According to GGA-PBEsol, GeZr2O6 in #5 has an electron effective mass of 1.16 m₀. According to GGA-PBEsol, LiAgBi2O6 in #155 (using the LiAgTa2O6 cell parameters) has a mean distance to the closest neighbouring atom of 1.970 Å and a mean distance between the bismuth site and the 6 closest atoms of 2.060 Å. At the SevenNet-l3i5 (machine-learned potential) level, In3Ga2P3As2 in #44 (-0.5% biaxial strain parallel to (001)) shows a V/N of 25.1 Å^3/atom. At the GGA-PBEsol level, zincblende BeSe shows a V/N of 16.9 Å^3/atom.